Within r²SCAN+rVV10, H2 adsorbed on a full inhibitor layer of CF3COOH (bound by CF3COOH + OH* → C2O2F3* + H2O; 3.6 per nm²) on a-Al2O3 slab with 7.2 surface OH per nm² (1.11 nm² cell) (remark: one patch of a glass that a learned potential made; the slab has a lower form) is found to have a shortest distance from the molecule's H to the surface's Al of 2.47 Å and a net Bader charge of the adsorbed molecule of 0.01 e.